DFT results

PBEsol predicts that the (11-20) surface of In3AsSb2 [P-3m1] (6.2 Å film) (remark: doubtful) has a N(E) within ~0.2 eV of EF of 0.705 states/eV per atom. rev-vdW-DF2 predicts that TaMoAs2I2 [Cm] (remark: doubtful) has a N(E) within ~0.2 eV of EF of 0.378 states/eV per atom. LDA gives the (11-20) facet of NiAuCu2In2 [P3m1] (6.6-Å-thick slab) a N(E) within ~0.2 eV of EF of 0.396 states/eV per atom. PBEsol gives Ta2NbCN2 [Amm2] a N(E) within ~0.2 eV of EF of 0.232 states/eV per atom.